Calculated properties

According to PBEsol, NiRuSi in No. 6 has a lattice constant a of 5.013 Å, a lattice constant b of 3.872 Å and a lattice constant c of 7.306 Å.

At the PBEsol level, GaRhTh(10-10) in No. 189 (12.3-Å-thick slab) shows a work function of 3.0 eV.

According to PET-MAD-S 1.6 (machine-learned potential), Cd4Te3Se in No. 215 has a volume of 34 Å³/atom.

According to r2SCAN, a thin film exposing the (100) face of CoGe (slab thickness of about 11 Å) has a work function of 4.5 eV.

At the r2SCAN+D3(BJ) level, AlIn2P3 in No. 44 (remark: doubtful: it includes the strain energy of another functional's geometry) shows a formation energy of -0.5 eV/atom.

At the rev-vdW-DF2 level, a 2D sheet of BP in No. 194 (2-layer stack) (remark: doubtful: the k-points may have missed a band edge, or a crossing of bands) shows an ionization potential of 5.4 eV.

According to PBEsol, Si7C in No. 2 (remark: doubtful: it relaxed to a cell whose proportions differ from the given one's by over 8%) has a density of states within about 0.4 eV of the Fermi level of 0.103 states/eV per atom.

At the PBE+D3(BJ) level, a 2D sheet of Sn2Ge2Se3S5 (remark: doubtful: it includes the strain energy of another functional's geometry) shows an energy of mixing from SnGeSe4 and SnGeS4 as such sheets of -1.445 meV/atom.

At the SevenNet-0 (machine-learned potential) level, Al4CuRu in No. 123 shows a shear modulus (Hill average) of 21.04 GPa, a Young's modulus (Hill average) of 59.29 GPa, an elastic constant C11 of 130.3 GPa, an elastic constant C12 of 87.70 GPa, an elastic constant C13 of 100.9 GPa and an elastic constant C33 of 150.5 GPa.

At the PBE+D3(BJ) level, bismuth on the sulfur site (Bi_S) (site 2 of 2) in WSeS in No. 187 (substituted fraction x = 1/12) shows a lattice constant a of 3.224 Å, a lattice constant c of 25.36 Å, a mean distance from the doped site to its 3 nearest neighbours of 2.885 Å and a change in volume per atom of 2.255 %.

At the PBE level, AgAuAs2O6 in C2/c (remark: doubtful) shows a hole mass (harmonic mean over directions) of 2.983 m_e.

According to HSE06@PBE, the (001) surface of diamond cubic Si in Fd-3m (5.5 Å film, hydrogen-capped) has an ionization potential of 5.8 eV.

According to PBEsol, CdAg2Li in No. 123 has a lattice constant a of 3.205 Å, a lattice constant c of 6.427 Å, a density of 8.428 g/cm³, a mean distance to the nearest neighbour of 2.735 Å and a shortest distance between two atoms of 2.689 Å.

At the WC level, Cu3Au-type MnPt3(111) (4.5-Å-thick slab) shows a largest spin moment on one atom of 4.042 μB.

At the WC level, a 2D sheet of Sc3Sb2AsSe3Te6 (remark: doubtful: the cell and its end members may not have kept one structure) shows an energy of mixing from ScSbSeTe2 and ScAsSeTe2 as such sheets of 0.057 meV/atom.

At the PBEsol level, the neutral hafnium vacancy (V_Hf) (site 2 of 2) in Al3CuHf2 in No. 8 (36-site supercell) shows a density of states within about 0.4 eV of the Fermi level of 0.413 states/eV per atom.